Task: estimate the r²SCAN result for the (010) surface of SnSi2CGe2 (Cm) (5.5 Å film).
Answer: near-Fermi-level density of states (DOS, window half-width ≈ 0.2 eV) 0.282 states/eV per atom

Q: What does r2SCAN+rVV10 give for TaMo2S5Se (Cm)?
A: The near-Fermi-level density of states (DOS, window half-width ≈ 0.2 eV) is 0.294 states/eV per atom.

Q: What does RPBE give for a (110)-oriented surface of BaMnAu2 (No. 123) (7.3 Å thick film)?
A: The near-Fermi-level density of states (DOS, window half-width ≈ 0.2 eV) is 0.612 states/eV per atom, the spin polarisation in the vicinity of the Fermi level is -39.47 % and the maximum site-projected spin moment is 4.033 Bohr magnetons.

Task: estimate the PBE result for the (001) surface of AuSb2 (Pa-3) (10.2 Å film).
Answer: near-Fermi-level density of states (DOS, window half-width ≈ 0.2 eV) 0.391 states/eV per atom

Task: estimate the r²SCAN result for a (001)-oriented surface of B20 PtGa (9.9 Å thick film).
Answer: near-Fermi-level density of states (DOS, window half-width ≈ 0.2 eV) 0.321 states/eV per atom

Task: estimate the PBEsol result for a (001) slab of Ag2In5 (approximately 7 Å thick, {210} in cubic notation, with gold replacing the outermost indium) (remark: doubtful).
Answer: near-Fermi-level density of states (DOS, window half-width ≈ 0.2 eV) 0.353 states/eV per atom

Q: What does WC give for a (001) film of Zr2Ag (about 12 Å thick, with Ti for the outermost Zr) (remark: doubtful)?
A: The near-Fermi-level density of states (DOS, window half-width ≈ 0.2 eV) is 0.828 states/eV per atom and the spin polarisation in the vicinity of the Fermi level is 29.00 %.

Q: What does r²SCAN give for the (100) surface of PdSe2 (Pa-3) (15.8 Å film)?
A: The near-Fermi-level density of states (DOS, window half-width ≈ 0.2 eV) is 0.470 states/eV per atom.

Q: What does r²SCAN give for a (001)-oriented surface of Ru2Rh (No. 15) (4.2 Å thick film)?
A: The near-Fermi-level density of states (DOS, window half-width ≈ 0.2 eV) is 1.262 states/eV per atom.

Q: What does LDA give for a (001)-oriented surface of AuCuAl2 (No. 11) (12.6 Å thick film) (remark: doubtful)?
A: The near-Fermi-level density of states (DOS, window half-width ≈ 0.2 eV) is 0.313 states/eV per atom.

Q: What does PBE give for a (111) slab of Ag3Au (around 7 angstroms thick, outermost silver swapped out for magnesium)?
A: The near-Fermi-level density of states (DOS, window half-width ≈ 0.2 eV) is 0.397 states/eV per atom.

Q: What does PBE give for the (100) surface of Ni2GeSi (Pmn21) (5.1 Å film)?
A: The near-Fermi-level density of states (DOS, window half-width ≈ 0.2 eV) is 0.485 states/eV per atom.

Task: estimate the PBEsol result for a (010)-oriented surface of W5Mo (No. 65) (6.8 Å thick film) (remark: doubtful).
Answer: near-Fermi-level density of states (DOS, window half-width ≈ 0.2 eV) 0.953 states/eV per atom

Q: What does PBEsol give for VPtSi (No. 216)?
A: The near-Fermi-level density of states (DOS, window half-width ≈ 0.2 eV) is 0.797 states/eV per atom, the average Fermi velocity is 1.729 10⁵ m/s, the spin polarisation in the vicinity of the Fermi level is 94.56 % and the maximum site-projected spin moment is 1.004 Bohr magnetons.

Q: What does PBEsol give for a (100)-oriented surface of HfZrC (No. 31) (6.6 Å thick film)?
A: The near-Fermi-level density of states (DOS, window half-width ≈ 0.2 eV) is 0.686 states/eV per atom.

Q: What does PBE+D3(BJ) give for AsNbS4 (Cm)?
A: The near-Fermi-level density of states (DOS, window half-width ≈ 0.2 eV) is 0.159 states/eV per atom.

Task: estimate the PBE result for a (100)-oriented surface of rutile VO2 (No. 136) (9.2 Å thick film).
Answer: near-Fermi-level density of states (DOS, window half-width ≈ 0.2 eV) 0.409 states/eV per atom, spin polarisation in the vicinity of the Fermi level 97.99 % and maximum site-projected spin moment 1.002 Bohr magnetons

Q: What does PBE give for a (11-20)-oriented surface of HfZr (No. 187) (6.3 Å thick film) (remark: doubtful)?
A: The near-Fermi-level density of states (DOS, window half-width ≈ 0.2 eV) is 1.102 states/eV per atom.

Q: What does PBEsol give for the (10-10) surface of BiPd (P63/mmc) (11.1 Å film) (remark: doubtful)?
A: The near-Fermi-level density of states (DOS, window half-width ≈ 0.2 eV) is 0.640 states/eV per atom.

Q: What does PBEsol give for the (001) surface of Ti3CN2 (Immm) (18.0 Å film)?
A: The near-Fermi-level density of states (DOS, window half-width ≈ 0.2 eV) is 0.371 states/eV per atom.

Task: estimate the r²SCAN result for a (001) slab of AuCu5 (approximately 13 Å thick, {111} in cubic notation, with nickel replacing the outermost copper).
Answer: near-Fermi-level density of states (DOS, window half-width ≈ 0.2 eV) 0.656 states/eV per atom, spin polarisation in the vicinity of the Fermi level -57.22 % and maximum site-projected spin moment 0.930 Bohr magnetons

Task: estimate the PBEsol result for a (100)-oriented surface of SrPd2As2 (No. 139) (4.4 Å thick film) (remark: doubtful).
Answer: near-Fermi-level density of states (DOS, window half-width ≈ 0.2 eV) 0.418 states/eV per atom

Task: estimate the MS2 result for a (0001) film of Zn (about 7 Å thick, with Ag for the outermost Zn) (remark: doubtful).
Answer: near-Fermi-level density of states (DOS, window half-width ≈ 0.2 eV) 0.307 states/eV per atom

Q: What does WC give for a (001)-oriented surface of CoNiSi4 (No. 12) (12.8 Å thick film)?
A: The near-Fermi-level density of states (DOS, window half-width ≈ 0.2 eV) is 0.356 states/eV per atom.